formula  symmetry  method  formation energy from the elements [eV atom⁻¹]
AgLaCoAl2  P4/mmm  LDA  -0.26
InGaAl3N5  Imm2  PBEsol  -0.99